Calculations on interstitially incorporated Li in amorphous ZrSiO4 (ε_F = E_g/2, referenced to the VBM) with DD-PBE0 on r2SCAN geometries (remark: not checked against measurements; a learned potential made the glass) yield a minimum-energy charge state q of 1 e.
Calculations on a pair made of a carbon dopant on a nitrogen site and a carbon dopant on a silicon site (C_N–C_Si) in β-silicon nitride in P6_3/m, #176 (charge 0, spin 1/2, on the N site with 3 Si at a mean 1.73 Å, about Cs symmetry, nucleus: N with 3 Si at 1.73 to 1.74 Å, 2.93 Å from the atom with the most spin, mean of 2 alike) with HSE06 yield an isotropic ¹⁴N hfcc of 1.78 MHz, a ¹⁴N anisotropic hyperfine constant b (A∥ = a + 2b) of 0.73 MHz, a ¹⁴N nuclear quadrupole coupling constant of -2.31 MHz, an electric field gradient asymmetry parameter of 0.15, a Voronoi spin population of the atom of 0.011 electrons and an atomic s spin population ρ_s (PAW sphere) of 0.001 electrons.
With r2SCAN with HSE06 band edges, we obtain for Al on Ge's site in GeSi3 in P-4m2 (an ordered alloy) (remark: this method missed its lab check) a q_max (stable charge states) of 0.00 e and a lowest stable net charge of -1 e.
With r2SCAN, we obtain for Cl bound to the Al vacancy in cubic cobalt aluminide in Pm-3m, #221 (Cl coordinated by 8 Co and 1 Al, vacancy formation energy included, Cl referenced to Cl2 gas and removed Al to elemental Al) (remark: not checked against measurements; run without spin, though r2SCAN would give the crystal moments) an energy of solution ΔE_sol (ZPE not included) of 5.45 eV and a ZPE-corrected solution energy of 5.48 eV.